First-principles data

At the HSE06 level, an N vacancy with added H near the interface of Si3N4 on the polar faces of GaN (1.4 Å from the Si3N4/Ga-face GaN(0001) interface (interface 1), on the GaN side) (remark: one site in one model; the passivant doesn't stay bonded at the defect; the defect moves or rebonds away from this site; its depth differs with its charge) shows a net magnetic moment (spin only) in charge state 0 of 0.00 Bohr magnetons, a d_min of the H atom (bond to N, q = 0) of 1.024 Å and an intrinsic atomic orbital (IAO) partial charge of H in charge state 0 of 0.31 e.
At the r2SCAN-D4//ωB97X-D3(BJ) level, the gas-phase dissociative electron attachment e⁻ + SbCl2(OtBu) → SbCl2 + OtBu⁻ (remark: not checked against measurements) shows an E_th (thermochemical, 0 K) of 1.24 eV.
According to r2SCAN, a Si dangling bond (backed by two C and one N) with added Br near the interface of nitrided SiO2 on 4H-SiC(11-20) (0.7 Å into the 4H-SiC from interface 2) (remark: one site in one model; the site was built around H, so may be tight; a lower structure may be missing; not checked against measurements) has a reaction energy ΔE for passivation with Br2 molecules as the atom reservoir (ΔE < 0 if exothermic, E_F at midgap in 4H-SiC) of -1.76 eV and an energy of passivation by HBr with release of 1/2 H2 (exothermic if negative), Fermi level at mid-gap of 4H-SiC of -1.23 eV.
At the PBEsol level, the band of the antisymmetric C-H stretch of CH3 bonded to N (mixed with the antisymmetric C-H stretch of CH3 bonded to C; the higher in wavenumber of 2 such; 2 modes per cell) at the reacting site before the step (O)2Hf(NEtMe)2* + H2O → (O)2Hf(NEtMe)(OH)* + HNEtMe (earlier: Hf(NEtMe)4 binds at O-H and loses NEtMe as HNEtMe, then the grafted group loses NEtMe as HNEtMe to another O-H) on a-SiO2 (4.1 OH/nm²) (cell area 1.5 nm²) (remark: not checked against measurements; one small patch, and a learned potential made the glass; rough, from few k-points) shows an IR band intensity per simulation cell (sum over both field directions parallel to the surface) of 34 km/mol.
According to r2SCAN+rVV10, the reaction Si-Si + CH3OH → Si-OCH3 + H-Si of one molecule with one Si-Si bond in hydrogenated a-Si containing 10 atomic percent hydrogen (represented by H12Si108) (at one 2.29 Å bond picked as typical, with the attacked Si bonded to 2 H and 2 Si, and the leaving Si to 4 Si at angles of 101°, 103° and 132° to the bond, with the molecule beside it, before it reacts) (remark: a learned potential made the glass) has a separation between the attacked Si and the departing Si of 2.31 Å, a distance from the molecule-derived O to the attacked Si site of 2.61 Å, a distance between the attacking molecule's oxygen and the transferring hydrogen of 0.97 Å and a r(leaving Si···transferred H) of 3.32 Å.
At the r2SCAN on r2SCAN+rVV10 geometries level, a C atom (bonded to 3 H and Si; one of 3 alike) of intact adsorbed SiMe3(OH) on Ru(0001) slab with an ordered (2×2) overlayer of O adatoms in threefold hcp positions (¼ monolayer) (adsorbed at a surface density of 0.99 × 10¹⁴ per cm²) shows a ground-state Bader charge of C of -0.77 e and a difference between the highest and lowest initial-state C 1s shifts of like atoms of 0.14 eV.
According to ωB97M-V//r2SCAN+rVV10, GaEt3 adsorbed on bare GaAs(110) (coverage 0.74 per nm², intact) (remark: the same calculation in r2SCAN+rVV10 missed its lab check; at best metastable, as a reacted form is lower in r2SCAN+rVV10) has an adsorption energy E_ads (negative = exothermic) of -1.29 eV.
At the HSE06-D3(BJ)//r2SCAN+rVV10 level, the etch step (*Si)CH3 + H(g) → *Si• + CH4(g) (H• breaking the last C-Si back bond, from the C side; once the site has reacted with 2 H2) on 4H-SiC(000-1):H (1 H per top C) (0.98 nm² surface cell) (remark: on the hexagonally stacked one of this polytype's two terraces) shows a calculated electronic band gap of the thin slab prior to the step, with surface states included of 3.47 eV, a highest occupied level of the slab relative to the vacuum level before reaction of -4.69 eV, a lowest unoccupied level of the slab relative to the vacuum level before reaction of -1.22 eV and a calculated transition-state bandgap of the thin slab with surface states of 2.11 eV.